DFT results

MACE-MPA-0 (machine-learned potential) predicts that NbTi4N5 in I4/mmm has a bulk elastic modulus of 256 GPa.
PET-MAD-S 1.6 (machine-learned potential) predicts that AlGaBSb3 in P3m1 has a bulk elastic modulus of 60 GPa.
Measurements on InP (Fm-3m) find a bulk modulus of 130 GPa (NaCl, high-pressure phase, extrapolated to zero pressure, ADXD). DFT (PBEsol) gives rocksalt InP in Fm-3m a bulk elastic modulus of 86 GPa.
SevenNet-l3i5 (machine-learned potential) gives Ti2NiCo3 in Amm2 (remark: doubtful: it relaxed to a cell whose proportions differ from the given one's by over 8%) a bulk elastic modulus of 192 GPa.